Simulation summary

monoclinic ScInCu2O4 [P2/m], using the Cu2InAlO4 cell parameters by r2SCAN meta-GGA => mean distance to the nearest neighbour 1.854 Å, mean distance from the Sc site to its 6 nearest neighbours 2.054 Å
monoclinic SrSe2 [C2/c] by AM05 => volume 28.7 Å³/atom